{"compound": "interstitial O near the interface of amorphous HfO2 on amorphous In3GaZn2O8", "system": "1.4 Å into the amorphous HfO2 from interface 2, bonded to 2 Hf + 1 O at charge 0, bonded to 2 Hf + 1 Zn at charge -2", "method": "HSE", "remark": "one site in one model; the defect moves or rebonds away from this site; not converged with the cell's size; this method missed its lab check", "0/-2 trap level above the valence band edge of amorphous In3GaZn2O8 [eV]": 1.89, "(0/-2) charge transition level below the CBM of amorphous In3GaZn2O8 [eV]": 0.37, "0/-2 trap level above the valence band edge of amorphous HfO2 [eV]": 1.84, "(0/-2) charge transition level below the CBM of amorphous HfO2 [eV]": 3.71}
{"compound": "N substituting for O near the a-Al2O3/a-In3GaZn2O8 interface", "system": "2.4 Å into the amorphous In3GaZn2O8 from interface 1", "method": "HISS", "remark": "one site in one model; the glass itself may hold the carrier; the same calculation in HSE06 missed its lab check", "0/-1 trap level above the valence band edge of amorphous In3GaZn2O8 [eV]": 2.93}